Simulation summary

amorphous Si36F8O68 representing fluorosilicate glass (SiOF) with 7 at.% F, reaction Si-O + HF → Si-F + H-O of one molecule with one Si-O bond, final state, one representative site with initial d(Si–O) = 1.62 Å and ∠Si–O–Si = 142°, attacked Si neighbors 4 O, leaving O neighbors 2 Si; r²SCAN+rVV10 (remark: the glass is a bond-switching model); Si–O distance for the scissile bond (attacked to departing atom): 2.99 Å; d(Si–F) between the attacked atom and the F from the molecule: 1.60 Å; distance between the F of the molecule and the transferred H: 1.98 Å; distance d(O–H) between the leaving and transferred atoms: 0.97 Å
amorphous SiO2 network averaging 1/6 OH group per Si atom (model stoichiometry Si36O75H6), reaction Si-OH + HCl → Si-Cl + H2O of one molecule with one Si-OH bond, at one 1.62 Å bond picked as typical, with the attacked Si bonded to 4 O, and the leaving O to 1 H and 1 Si at an angle of 115° to the bond, at the transition state; r²SCAN+rVV10 (remark: the glass is a bond-switching model; leaves out any barrier to the bond's final parting); Si–O distance for the scissile bond (attacked to departing atom): 1.76 Å; d(Si–Cl) between the attacked atom and the Cl from the molecule: 2.44 Å; distance between the Cl of the molecule and the transferred H: 1.90 Å; distance d(O–H) between the leaving and transferred atoms: 1.01 Å
porous low-k organosilicate glass (SiCOH) with two methyl groups per three Si atoms (simulated as Si27C18O45H54), reaction Si-O + HCl → Si-Cl + H-O of one molecule with one Si-O bond, at the top of the reaction barrier for one typical 1.61 Å bond, first shell of attacked Si: 4 O, of departing O: 2 Si, starting angle at O 149°; r²SCAN+rVV10 (remark: the glass is a bond-switching model); Si–O distance for the scissile bond (attacked to departing atom): 1.89 Å; d(Si–Cl) between the attacked atom and the Cl from the molecule: 2.43 Å; distance between the Cl of the molecule and the transferred H: 1.86 Å; distance d(O–H) between the leaving and transferred atoms: 1.01 Å
Si2N2O glass, reaction Si-O + H2 → Si-H + H-O of one molecule with one Si-O bond, product, one typical site with d(Si–O) = 1.64 Å and ∠Si–O–Si = 157° before reaction, attacked Si bound to 1 O + 3 N, leaving O to 2 Si; r²SCAN+rVV10 (remark: a learned potential made the glass); Si–O distance for the scissile bond (attacked to departing atom): 2.30 Å; distance between the attacked Si and the attacking H of the molecule: 1.47 Å; H(attacking)–H(transferred) distance: 2.63 Å; distance d(O–H) between the leaving and transferred atoms: 0.97 Å